Au2Sb (Cmcm); r²SCAN; density of states at the Fermi energy including spin-orbit interaction 0.40 per eV per atom
Zr3Cu2Zn (Cmmm); r²SCAN; copper site moment 0.08 μ_B
rhombohedral MgMnGa2O6 (R3); r2SCAN+U; ab-plane hole mass 8.6 m0; hole effective mass along the c axis 7.9 m0
monoclinic Y4Ge5Si2 (P2/m); r²SCAN; Si-site V_zz -2.18 ×10²¹ V/m²; Si quadrupolar asymmetry parameter η_Q 0.69
Sr6AsP2N (P21/c); r2SCAN+rVV10; mean atomic volume 29.5 Å3/atom
triclinic Li6Sn2O7 (P-1); r²SCAN; electron effective mass for density of states calculations 0.46 m0; effective density of states in the conduction band at 300 K 8e+18 cm^-3; CB1–CB2 separation 2.68 eV; effective mass (holes) 3.5 m0; valence-band density-of-states effective mass 6.9 m0; effective valence band density of states (300 K) 4.6e+20 cm^-3
ScZr12In3 (P4/mmm); r²SCAN; imaginary part of the dielectric constant due to interband transitions at 0.5 eV 80; imaginary part of the dielectric constant due to interband transitions at 0.75 eV 72; imaginary part of the dielectric constant due to interband transitions at 1 eV 49; imaginary part of the dielectric constant due to interband transitions at 1.25 eV 40; imaginary part of the dielectric constant due to interband transitions at 1.5 eV 31; imaginary part of the dielectric constant due to interband transitions at 2 eV 21
orthorhombic Mg5Au2Bi2 (Cmce); r²SCAN; Mg–Au nearest-neighbor distance 2.76 Å; Mg–Bi nearest-neighbor distance 3.06 Å